## tungsten at the Σ5 [001](210) symmetrical tilt grain boundary in fcc copper, Cu-site substitution, solute areal density 7.0 nm⁻²
r²SCAN results
min. W-Cu interatomic distance, d$_{min}$: 2.66 angstrom
QTAIM (Bader) atomic charge of the W solute: 0.70 e
expansion normal to the boundary relative to the clean boundary: 0.24 angstrom